Computed values

| compound | space group | functional | shear modulus [GPa] | Young's modulus [GPa] |
|---|---|---|---|---|
| K2PrSbS4 | P-1 | r²SCAN+rVV10 | 20 | 51 |
| magnesium gallate (MgGa2O4) | Imma | r2SCAN | 99 | 252 |
| Li3Mg2CdBi3 | Imm2 | r²SCAN+rVV10 | 24 | 58 |
| KSr3Ta4O12 | P4/mmm | r2SCAN | 104 | 266 |
| Be2GeSiN4 | Pmn21 | r2SCAN | 174 | 415 |
| Na3SbTe3 | R3c | r²SCAN+rVV10 | 10 | 25 |
| Na16In4GeTe12 | I23 | r2SCAN | 8 | 22 |
| Sc2SeS | P-6m2 | r2SCAN | 60 | 149 |
| Ca6Pd3RhO12 | P-1 | r2SCAN | 50 | 130 |
| Ta2Mn3Ge | P63/mmc | r2SCAN | 119 | 292 |
| Li2SrTiS4 | I-42m | r2SCAN | 18 | 48 |
| Na4B5C5 | Cm | r2SCAN | 76 | 191 |
| germanium diiodide (GeI2) | P63/mmc | r²SCAN+D4 | 6 | 16 |
| Cu2Zn3Se5 | R3m | r2SCAN | 23 | 63 |
| GaAl3As4 | P63mc | r²SCAN+rVV10 | 45 | 113 |
| Si15C12N4 | I-43m | r2SCAN | 180 | 423 |
| TiV2N3 | R-3m | r2SCAN | 182 | 459 |
| BaIr4Si4 | I4/m | r2SCAN | 62 | 165 |
| Sm2Hg2W3O12(SO4) | P1 | r²SCAN+rVV10 | 24 | 58 |
| CdZn2TeIBr3 | Imm2 | r2SCAN | 7 | 18 |
| TiV2C3 | P21/m | PBEsol | 219 | 532 |
| Li3MgSi4 | P41 | r2SCAN | 26 | 67 |
| hafnium disilicide (HfSi2) | Fddd | r2SCAN | 111 | 264 |
| Sc6RuN4 | I4/mmm | r2SCAN | 106 | 263 |